Simulation summary

[DD-PBE0 on r2SCAN geometries] rubidium interstitial in amorphous SiO2, charge state q = +1, electron chemical potential at midgap, average over the cells' most stable sites (remark: not checked against measurements; a learned potential made the glass): E_sol (ref. free Rb atom) = -3.73 eV
[r2SCAN+rVV10] hydrogenated amorphous carbon (a-C:H, 36 at.% H, C96H54 cell), one CH4 molecule, bottleneck geometry for a single cell: centre to nearest atom of the empty glass 1.52 Å, shortest guest–glass separation H···H 1.38 Å (remark: not checked against measurements; the glass is a bond-switching model): percolation barrier for permeation through the glass, measured from the free gas = 3.68 eV, overall diffusion barrier along the optimal minimum-energy path (MEP) through the glass, referenced to the lowest-energy site = 4.07 eV, ZPVE contribution to the permeation energy barrier = 0.22 eV
[DD-PBE0] O at an interstitial site in amorphous In-Ga oxide (In:Ga = 3:1 at. ratio), at a site where it rests at charge 0 as a peroxide ion, with O bonded to In at 2.16 Å, In at 2.25 Å, In at 2.45 Å, and O bonded to Ga at 2.01 Å, In at 2.10 Å, Fermi level at the conduction band minimum, against ½O2 (remark: a learned potential made the glass; not checked against measurements, and a related check on crystals missed; a single hole may be bound too weakly; one site in one model; a lower form of another sort isn't counted): formation energy of the defect in the -1 charge state = 0.63 eV
[r2SCAN on r2SCAN+rVV10 geometries] bare NiAl(110), F atom (bonded to 2 Al of the surface) of reacted SF6 (split into F3S (on Ni) and 3 × F (on Al)), coverage 1.08 per nm² (remark: other products may be lower): ground-state Bader charge of F = -0.93 e, final-state Bader charge of F, including the core-hole charge = -0.16 e, core-hole-induced increase in the adsorbate's Bader electron count (overestimates CT) = 0.30
[PBEsol ΔSCF on r2SCAN+rVV10 geometries] (101) surface of α-cristobalite SiO2 with Si-CH3 groups at a coverage of 4.9 nm⁻², C atom (in C5H8O2; bonded to O and 2 C, and to C of the surface) of reacted acetylacetone (enol) (turned into C6H11O2 (with CH3 from the slab, on Si)), adsorbed at an areal density of 0.61/nm² (remark: not checked against measurements; other products may be lower): C 1s core-level binding energy shift ΔE_B referenced to C bonded to O and 2 C in the free Hacac molecule (1.31, 1.38 and 1.49 Å from its heavy neighbors) = -1.20 eV
[r2SCAN+rVV10//rev-vdW-DF2] CHCHCHCHCH* + O* → CHCHCHCHC* + OH* step on the (0001) surface of Ru (remark: not checked against measurements): reaction energy for separately adsorbed reactants and products = 0.29 eV
[HSE] F_O in amorphous In-Ga-Zn-O (In:Ga:Zn = 2:2:1), at the position of a host O atom formerly bound to In (2.05 Å), In (2.13 Å) and In (2.16 Å) (remark: a learned potential made the glass; not checked against measurements; one site in one model): E_CBM - E(-/+) = -0.28 eV
[HSE] polar orthorhombic HfO2 whose cation sites are 6.25% La and 6.25% Sc, with 3.12% of the O sites vacant to compensate, zero external stress, random alloy modelled by one Hf28La2Sc2O62 SQS (remark: not checked against measurements): VRH bulk modulus = 191 GPa, shear modulus G (VRH) = 98 GPa
[r²SCAN] amorphous In-Ga mixed oxide with a molar In-to-Ga ratio of 2:1, O atom (bonded to 3 In and 1 Ga; 3.02 Å from the defect) at an O vacancy holding two H (charge 0; as two H on metals; the missing O was bonded to 4 In; nearest metals In at 2.1 Å, In at 2.2 Å, In at 2.6 Å, In at 2.6 Å and In at 3.5 Å) (remark: not checked against measurements; a learned potential made the glass; with the core hole its sign may differ): initial-state chemical shift of the O 1s binding energy from its mean in the defect-free film = 0.03 eV, defect-induced initial-state shift in the O 1s binding energy of the same atom = -0.04 eV
[ωB97X-D3(BJ)] gas-phase ligand-exchange TS for MoOCl3 + Si2H6 → MoH(O)Cl2 + SiH3SiH2Cl, reaction path with spin multiplicity 2: Si-Cl distance (forming bond) = 2.36 Å, Si–Cl Mayer bond order (forming bond) = 0.60
[r2SCAN ΔSCF] amorphous InGaZnO4 cooled from the melt at 270 K/ps, Ga atom (neighbours O at 1.83, 1.86, 1.89 and 1.91 Å; nearest metal Ga at 2.84 Å), non-defective cell, melt-quench realization 7 (remark: not checked against measurements; a learned potential made the glass): ΔBE(Ga 2p) relative to the Ga mean in the defect-free film = 0.59 eV
[TASK] V_O defect in the interface region of a-Al2O3 on a-SiO2, 2.1 Å into the a-Al2O3 from interface 1 (remark: one site in one model; a metastable level in HSE06; an unsure charge correction; a lower structure may be missing; the same calculation in HSE06 missed its lab check): +2/+1 CTL referenced to the VBM of amorphous Al2O3 = 3.66 eV